Al$_{2}$BaS$_{2}$Se$_{2}$ (No. 66), $\mathrm{O_{S}}$, 1/8 substitution
functional: HSE06
energy of substitution: -1.86 eV

In4PAsSb2 (I-42m), Sn substituting for In, 1 in 16
functional: PBEsol
remark: doubtful
energy of substitution: 0.31 eV

Na2ThF6 (P321), Cl substituting for F (3-fold site), 1 in 18
functional: SevenNet-l3i5 (machine-learned potential)
energy of substitution: 2.40 eV

WPt6Cu (P4/mmm), Ag substituting for Cu, 1 in 4
functional: PBEsol
energy of substitution: 0.44 eV

Ga$_{6}$PAs$_{2}$Sb$_{3}$ (No. 1), $\mathrm{Te_{Sb}}$ (site 3 of 3), 1/6 substitution
functional: PET-MAD-S 1.6 (machine-learned potential)
energy of substitution: -0.09 eV

GaIn$_{4}$N$_{5}$ (No. 160), $\mathrm{Sb_{N}}$ (site 5 of 5), 1/15 substitution
functional: HSE06
energy of substitution: 3.81 eV

LT-PtTiGe, $\mathrm{Mg_{Ti}}$, 1/8 substitution
functional: PBEsol
energy of substitution: 1.63 eV

Pd$_{4}$Sr$_{2}$GeAs$_{3}$ (No. 21), $\mathrm{La_{Sr}}$, 1/6 substitution
functional: r2SCAN+rVV10
energy of substitution: -0.95 eV

scandium oxyfluoride (No. 62), $\mathrm{N_{O}}$, 1/16 substitution
functional: r2SCAN
energy of substitution: 5.95 eV

MgCaAsO$_{4}$F (No. 15), $\mathrm{P_{As}}$, 1/4 substitution
functional: PET-OMat-S (machine-learned potential)
energy of substitution: -3.87 eV

Al$_{3}$Cu$_{2}$Ni (No. 123), $\mathrm{Au_{Cu}}$, 1/8 substitution
functional: HSE06
energy of substitution: -0.10 eV

W$_{10}$GeSi$_{5}$ (No. 5), $\mathrm{Ga_{Si}}$ (next to 2 Ge and 8 W), 1/10 substitution
functional: PBEsol
energy of substitution: 0.53 eV